According to DD-PBE0 on HSE06 geometries, a substitutional Ga impurity at the Si site in low quartz (SiO2) (charge 0, spin 1/2, about C1 symmetry, nucleus: O with 2 Si at 1.59 to 1.63 Å, 2.54 Å from the atom with the most spin) (remark: HSE06, which gave the structure, may spread the hole too far) has an isotropic ¹⁷O hyperfine coupling a of -5.76 MHz, an axial ¹⁷O hyperfine coupling b (A∥ = a + 2b) of -10.3 MHz, a quadrupole coupling eQVzz/h of ¹⁷O of -5.47 MHz and a net spin on the atom (in its Voronoi cell) of 0.051 electrons. According to r2SCAN meta-GGA, the complex formed by a F interstitial defect and a substitutional Sn impurity at the Ga site in InGaZnO4 (indium gallium zinc oxide) (#10) (host with row-type Ga–Zn order, defect in charge state q = 0) has a Bader charge of In (one atom 3.9 Å from the defect's centre) of 1.94 e, a Bader charge of Ga (one atom 4.1 Å from the defect's centre) of 1.92 e, a Bader charge of O (mean over 2 atoms 4.4 Å from the defect's centre) of -1.31 e and a Bader charge of O (one atom 5.5 Å from the defect's centre) of -1.31 e. At the HSE06-D3(BJ)//r2SCAN+rVV10 level, the etch step (*Si)SiF3 + F(g) → *Si• + SiF4(g) (F• breaking the last Si-Si back bond; once the site has reacted with 2 HF) on Si(110), with one H on each top Si atom (1.25 nm² cell) (remark: not checked against measurements) shows a reaction energy (from the separated reactants to the separated products) of -5.03 eV, a reaction energy (from the separated reactants to the adsorbed products, before desorption) of -5.30 eV and a desorption energy of the gaseous product of 0.27 eV. According to DD-r2SCAN, a substitutional Be impurity at the C site in 4H-SiC (quasi-cubic (k) C site, total magnetic moment 2 μB for q = +2 and 3 μB for q = +1, metastable configuration for q = +2) (remark: it has rearranged away from the named sites; one charge is never the lowest (negative U); one vibration describes it poorly; the carrier moves to other atoms on the way, and a lower barrier may exist; such barriers missed their lab check, and real ones can be far lower) has a Marcus capture barrier (electron capture at charge +2) of 0.49 eV. At the PBEsol ΔSCF on r2SCAN geometries level, the complex formed by a substitutional Ga impurity at the In site and a substitutional F impurity at the O site in bixbyite In2O3 (charge +1, on the In site with 6 O at 2.13 to 2.23 Å, atom: Ga with 5 O at 1.90 to 2.09 Å, part of the defect) (remark: such values missed their lab check, which had only other elements) shows a core-level Ga 2p binding-energy shift (relative to Ga on In's site at charge 0) of 0.55 eV. According to ωB97X-D3(BJ), the gas-phase protolysis ScCp3 + HCl → ScCp2Cl + CpH has a Sc-Cl distance (new bond in the first product) of 2.37 Å, a Sc-Cl Mayer bond order (new bond in the first product) of 1.00, a Hirshfeld charge on the Sc in the first product of 0.44 e, a H-C distance (new bond in the second product) of 1.11 Å and a H-C Mayer bond order (new bond in the second product) of 0.92. According to rev-vdW-DF2//r2SCAN+rVV10, ZrCl4(ads) on bare α-phase MoO3(010) (molecular adsorbate, areal density 0.77 nm⁻²) (remark: not checked against measurements) has an adsorption energy (negative if bound) of -0.45 eV. According to transition-state theory on optB88-vdW//r2SCAN+rVV10, the reaction Ru(PhEt)(Et-chd·H)* + H2 → RuH(PhEt)(Et-chd·H)* + H* (with that H on an atom that held the fragment) on Cu2O(100) with 5.6 bridging OH per nm² (a model of copper's native oxide), carrying the product of O-H* + Ru(PhEt)(Et-chd) → O-Ru(PhEt)(Et-chd·H)* (10 Pa gas pressure, 1.43 nm² cell) (remark: not checked against measurements; a lower path may exist; with estimated vibrations) has a log10 of the rate constant of the reaction from the adsorbed state in s⁻¹ (250 °C) of 0.3.